- Mg2 Ni1 O4 Zn1 [Cmmm]: DFT-r2SCAN (remark: not the ground state; doubtful) direction-averaged hole mass m_h (harmonic mean) 0.853 m_0